| Compound | Symmetry | Functional | Remark | E_mix (ref. NaInO₂ and LiInO₂, both I-42d) [meV atom⁻¹] |
|---|---|---|---|---|
| NaLiIn₂O₄ | I-4, No. 82 | RPA@r²SCAN | doubtful: the cell and its end members may not have kept one structure | 34.64 |